Crystal & Space group & System & Theory & Minimum optical phonon frequency ω_min at the Γ point (imaginary modes negative) [cm-1] \\
\hline
trigonal silver aluminium diselenide & P3m1 & under uniaxial strain of +0.75% in the [1-100] direction & r2SCAN meta-GGA & 41.04 \\